Simulation summary

With transition-state theory on optB88-vdW//r²SCAN+rVV10, we obtain for (cyclopentadienyl)tris(dimethylamido)hafnium adsorbed on a full inhibitor layer of iodoethane (bound by EtI → C2H5* + I*; 2.7 per nm²) on clean copper (111) surface (simulation cell cross-section 1.48 nm²) (remark: not checked against measurements; with estimated vibrations) a kB T² d ln k_des/dT for molecular desorption at 250 °C of 0.84 eV, a log10(k_des/s⁻¹) for molecular desorption at 150 °C of 9.1, a log10(k_des/s⁻¹) for molecular desorption at 250 °C of 11.0 and a log10(k_des/s⁻¹) for molecular desorption at 350 °C of 12.3.